Simulation summary

Task: estimate the G0W0 from r2SCAN (with r2SCAN's spin-orbit coupling added) result for orthorhombic NbVO5 (space group Pnma).
Answer: calculated least direct gap by G0W0 with spin-orbit coupling 3.54 eV and calculated excess of the least direct gap over the band gap by G0W0 with spin-orbit coupling 0.04 eV

Task: estimate the r2SCAN meta-GGA result for the (0001) surface of Ti6O (space group P-31m).
Answer: surface energy 2.08 J/m²

Task: estimate the r2SCAN meta-GGA result for tetragonal Cu2InAlS4 (space group I-4).
Answer: magnetic moment 0.00 μB per atom

Q: What does r2SCAN+U give for monoclinic Mn2VSbO6 (space group P21/c)?
A: The density is 5.80 g/cm³ and the energy above competing phases is 35 meV/atom.

Task: estimate the r2SCAN meta-GGA result for orthorhombic TiNb12Sn3 (space group Pmmm).
Answer: density 8.54 g/cm³, energy above competing phases -5 meV/atom, cohesive energy 5.92 eV/atom and states at Fermi level 1.10 per eV per atom

Task: estimate the HSE06 hybrid DFT result for Mg3Nb2O8 (space group I41/a).
Answer: calculated least direct gap 5.44 eV, calculated band gap with spin-orbit coupling 5.37 eV, density 4.37 g/cm³ and energy above competing phases 61 meV/atom

Q: What does r2SCAN+rVV10 give for a (010) slab of orthorhombic La4Pt3Te (space group Cmcm)?
A: The surface energy is 0.42 J/m².

Task: estimate the an optimally tuned hybrid (PBE-based, with a spin-orbit correction) result for Cd2ZnSe3 (space group Imm2).
Answer: calculated excess of the least direct gap over the band gap, by the optimally tuned hybrid 0.00 eV

Q: What does r2SCAN meta-GGA give for tetragonal Zr3SiO8 (space group I-42m)?
A: The formation energy is -3.54 eV per atom.

Q: What does r2SCAN meta-GGA give for a (001) slab of chalcopyrite-type LiPN2 (remark: may be polar)?
A: The surface energy is 2.61 J/m².

Task: estimate the r2SCAN+D4 result for monoclinic zirconium trisulfide (ZrS3) (space group P21/m).
Answer: density 3.68 g/cm³ and energy above competing phases -87 meV/atom
Experimentally, ZrS3 (P21/m) has a density of 3.82 g/cm³.

Q: What does r2SCAN meta-GGA give for scheelite-type yttrium orthovanadate?
A: The energy of a vacancy of O in a face is 4.30 eV.

Task: estimate the HSE06 hybrid DFT result for orthorhombic Y3Si5ON9 (space group Pbcm).
Answer: calculated least direct gap 4.32 eV

Q: What does r2SCAN meta-GGA give for the (421) surface of BaSi2 (space group P4332) (remark: may be polar)?
A: The surface energy is 0.78 J/m².

Task: estimate the r2SCAN meta-GGA result for monoclinic Sc6As5S (space group C2/m) (remark: 100% if the elements aren't told apart).
Answer: share of the equilibrium shape on its main form of face 67 %

Task: estimate the r2SCAN meta-GGA result for the (131) surface of V5C2 (space group C2/m).
Answer: surface energy 3.00 J/m²

Task: estimate the r2SCAN+rVV10 result for monoclinic Ba3Ga3N5 (space group C2/c).
Answer: magnetic moment 0.00 μB per atom

Task: estimate the band alignment in G0W0 (on r2SCAN's bands) result for a (0001) slab of trigonal ordered InSe0.5S0.5 (space group P3m1) (remark: from the mean of two unlike faces).
Answer: ionisation energy by G0W0 5.84 eV and electron affinity by G0W0 at the most stable face 4.44 eV

Task: estimate the r2SCAN meta-GGA result for a (10-14) slab of rhombohedral Nb6Ni6Zn (space group R-3m).
Answer: work function 3.99 eV

Task: estimate the r2SCAN+rVV10 result for monoclinic Si2Se (space group P2/c).
Answer: density 3.36 g/cm³, energy above competing phases 109 meV/atom and cohesive energy 4.26 eV/atom

Task: estimate the r2SCAN meta-GGA result for the neutral point defect Va(O) in orthorhombic Ag2BiO3 (space group Pnn2) (at the O-rich extreme).
Answer: formation energy 0.82 eV

Task: estimate the r2SCAN+U+rVV10 result for monoclinic nickel tungstate (NiWO4) (space group P21/c).
Answer: magnetic moment 0.00 μB per atom

Task: estimate the r2SCAN+rVV10 result for rhombohedral CoSc7Cl12 (space group R-3).
Answer: density 2.92 g/cm³, energy above competing phases -44 meV/atom and cohesive energy 4.65 eV/atom

Q: What does r2SCAN meta-GGA give for tetragonal Mn3Pd (space group P-4m2)?
A: The bulk modulus is 106 GPa.

Q: What does optB86b-vdW give for AsTeSe2 (space group P1)?
A: The volume is 29.6 Å³ per atom.

Q: What does r2SCAN meta-GGA give for rhombohedral KAuCd2 (space group R3m)?
A: The density is 6.23 g/cm³, the energy above competing phases is 32 meV/atom, the cohesive energy is 1.83 eV/atom and the states at Fermi level is 0.39 per eV per atom.

Task: estimate the the study of adsorption in HSE06 (starting from r2SCAN+rVV10's structures) result for a (010) slab of monoclinic ordered SiTe0.75Se0.25 (space group P2/c).
Answer: adsorption energy of O by HSE06 0.03 eV, adsorption energy of S by HSE06 -0.47 eV and adsorption energy of O less that of S by HSE06 0.50 eV

Task: estimate the r2SCAN meta-GGA result for monoclinic PuSb3 (space group C2/m).
Answer: magnetic moment 0.00 μB per atom

Task: estimate the r2SCAN+rVV10 result for a (001) slab of monoclinic Cu2HgSnSe2S2 (space group C2).
Answer: surface energy 0.53 J/m²

Task: estimate the r2SCAN meta-GGA result for a (001) slab of tetragonal Pd12AgBi3 (space group P4/mmm).
Answer: surface energy 1.13 J/m²

Task: estimate the r2SCAN meta-GGA result for a (331) slab of cubic FePd7 (space group Fm-3m).
Answer: surface energy 1.75 J/m²

Task: estimate the r2SCAN+rVV10 result for tetradymite Bi2Te2S.
Answer: density 7.34 g/cm³ and cohesive energy 2.98 eV/atom
As measured, it has a density of 7.237 g/cm³ (tetradymite, natural mineral).